DFT results

Within r2SCAN+rVV10, the reaction MoF6 → MoF4* + F* + F* at a full inhibitor layer of (dimethylamino)trimethylsilane (bound by SiMe3(NMe2) → SiC5H14N* + ½ H2; 2.0 per nm²) on bare molybdenum(110) (1.54 nm² of surface per supercell) (remark: other bonds change too; the inhibitors move aside, over an unknown barrier) is found to have a shortest reacting Mo–F distance at the TS (of 3) of 2.15 Å, a reacting molybdenum–fluorine distance at the transition state, longest of 3 of 2.57 Å and a transition-state Mo–Mo distance between the reacting atoms of 2.80 Å.